First-principles data

| Crystal | Symmetry | Case | measured | Method | Remark | Result |
|---|---|---|---|---|---|---|
| CO2 | No. 62 | at 1.5 GPa | - | HSE06+D3 | - | calculated smallest direct gap 8.589 eV; hole mass (harmonic mean over directions) 3.408 m_e |
| V2FePt9 | P4/mmm | - | - | BEEF-vdW | - | net magnetic moment 0.6 μB/atom |
| FeS6F2 | No. 2 | magnetic moments reversed on every other (010) plane | - | LDA | doubtful: it includes the strain energy of another functional's geometry | energy relative to the ferromagnetic start 2.15 meV per Fe atom |
| AlTa5 | No. 65 | - | - | r2SCAN | - | formation energy -0.1 eV/atom |
| GeS2 | No. 152 | - | GeS2 (amorphous): bulk modulus = 13.5 GPa | PET-MAD-S 1.6 (machine-learned potential) | - | bulk modulus 31 GPa |
| Ti3Mo5 | P4/mmm | - | - | r²SCAN+SOC | - | volume 16 Å³/atom |
| V2CaO6 | No. 12 | -1.5% [010] uniaxial strain, lateral dimensions fixed | - | r2SCAN | doubtful | hole mass (harmonic mean over directions) 3.362 m_e |
| Ag2Sb2MnSe6 | No. 5 | C2 site ordering, fraction of unlike pairs = 67% | - | r²SCAN+rVV10 | - | net magnetic moment 0.4 μB/atom |